Formula, Space group, Functional, Calculated electronic band gap [eV]
Cu1 La1 Se3, "R-3c, No. 167", HSE06, 0.00